1. amorphous InGaZnO4 (cooled at 3 K/ps), Ga atom (bonded to 4 O; 3.58 Å from the defect) at an O vacancy (charge +2; the missing O was bonded to 3 In; nearest metals In at 2.3 Å, In at 2.6 Å, In at 2.7 Å, Ga at 2.8 Å and Ga at 3.1 Å): HSE06 on r²SCAN geometries (remark: such values missed their lab check; a learned potential made the glass) quadrupole coupling C_Q of ⁷¹Ga -14.3 MHz